Si–N bond-breaking reaction between HF2⁻ and a cluster mimicking silicon nitride (Si(NH2)2(OH)-NHSiH3) under aqueous conditions, 1 M etchant, no further explicit water, associative path / ωB97M-V/SMD//B3LYP-D4 (remark: this method missed its lab check; with so few waters the separated reactants lie too high, so the etchant seems too reactive) / ΔG of the reactant complex vs. separated reactants (25 °C): 6.6 kJ/mol / ΔG of TS1 for Si-F bond formation at 25 °C with respect to the separate reactants: 58.8 kJ/mol / Gibbs free energy of the first intermediate (adduct) relative to the separated reactants at 25 °C: -16.6 kJ/mol / ΔG‡(TS2, H transfer) measured from the separated reactants at 25 °C: 53.5 kJ/mol / Gibbs free energy change from the separated reactants to the second intermediate, an adduct, at 25 °C: 14.7 kJ/mol / G(product complex) − G(separated reactants) at 25 °C: -38.9 kJ/mol
fluorinated monoclinic HfO2(-111), with 18.3 F per nm², after 4.6 exchanges per nm² of O for 2 F, one impact of a neutral 25 eV Ar atom, incident along the normal, on a line that passes 0.85 Å from F 2.1 Å below the top and 1.61 Å from Hf 2.9 Å below the top, slab at 0 K / r²SCAN molecular dynamics (remark: one trajectory, not a mean) / largest depth attained by Ar along the inward normal from the uppermost host atom (negative above it): 2.45 Å / closest approach d_min of the incident particle to any F atom: 1.67 Å / closest approach d_min of the incident particle to any Hf atom: 2.16 Å / closest approach d_min of the incident particle to any O atom: 2.77 Å
an extra Ru atom in amorphous GeSe, charge +2, Fermi level at mid-gap, mean over cells' lowest sites / DFT (r2SCAN) (remark: not checked against measurements; a learned potential made the glass; the glass settled further in some cells) / insertion energy relative to bulk Ru: 0.00 eV / solution energy relative to a free Ru atom: -6.27 eV
t-Hf0.5Zr0.5O2 (101) slab in vacuum (P42/nmc, 6 cation layers), Miller indices w.r.t. a = 3.6, b = 3.6, c = 5.2 Å, alternating Hf/Zr planes, clean, 1 V_O and 2 Nd_Hf per 45 Å², subsurface dopants (cation layer 2) / r²SCAN+rVV10 (remark: not checked against measurements; the doped film is only metastable; the k-mesh can miss a band edge; 4f levels left out) / vacuum level on the side nearer the dopants minus the valence band edge energy: 5.85 eV / ionization potential on the side away from the dopants: 7.15 eV / E_EA at the dopant-side face: 2.07 eV / EA (far face): 3.38 eV / theoretical band gap E_g (counting any surface states): 3.77 eV
Hf (P63/mmc), interstitial O at the I2 stacking fault on (0001) / PBEsol on r²SCAN geometries (remark: not checked against measurements) / segregation energy at the lowest-energy site in the fault (negative = bound): -0.083 eV
C2H5 adsorbate on Ir(111) predosed with 1.9 hfac per square nanometre, 1.61 nm² cell, hfac: hexafluoroacetylacetonate / r²SCAN+rVV10//rev-vdW-DF2 (remark: the same calculation in rev-vdW-DF2 missed its lab check on clean surfaces; the clean surface's cell may differ in width) / adsorption energy relative to that on the clean surface (positive = destabilized): 0.01 eV
AlN, Zr_Al–H_i, charge 0, Cs symmetry, local vibrational mode: the highest of 3, mainly a stretch of Zr-H / PBEsol at r²SCAN's lattice / harmonic wavenumber ν̃: 1791 cm^-1
polar orthorhombic (Pca21) Hf0.5Zr0.5O2 with La on 6.25% of the cation sites and Ta on 6.25% of the cation sites, clamped to the polar phase's (001) plane at +2% biaxial strain, in its own lowest orientation, one quasi-random Hf14Zr14La2Ta2O64 cell / DFT-LDA (remark: not checked against measurements) / short lattice constant of the pseudocubic cell: 4.965 Å / second-longest pseudocubic lattice parameter: 5.135 Å / largest of the three pseudocubic cell lengths: 5.320 Å
gas-phase reaction Bi(iPr)3 → BiH(iPr)2 + propene / ωB97M(2)//ωB97M-V (remark: not checked against measurements) / ΔH‡ (298 K), one step: 231.0 kJ/mol
α-Al2O3 (R-3c), interstitial Pt, net spin 1 μB at charge +1 and 0 μB at charge 0 / hybrid DFT (HSE06) / ΔQ (+1/0): 11.60 amu^½ Å / largest atom displacement on changing charge state, +1/0: 0.73 Å
AlTi2N (P6_3/mmc), Zn_Ti / DFT (r2SCAN) / q_Bader(Zn): -0.12 e / atomic magnetic moment of zinc: 0 Bohr magnetons / Ω_rel: 1.0 Å³ / nearest Zn–N separation: 2.35 Å / nearest Zn–Al separation: 2.61 Å / nearest Zn–Ti separation: 2.97 Å
an extra F atom in amorphous W4N, mean over cells, without zero-point energy / PBEsol on rescaled r²SCAN geometries (remark: not checked against measurements; a most stable site has a host atom moved to another place, and a lower one may have been missed; an unconverged hop may be higher; the glass itself settled at a site, which makes this unsure; a cell of the glass isn't fully settled; the settled glass's own saddles weren't calculated, which makes the barrier unsure; for H in metallic glasses such barriers are mostly above the measured ones; a learned potential made the glass) / activation barrier for diffusion: 2.48 eV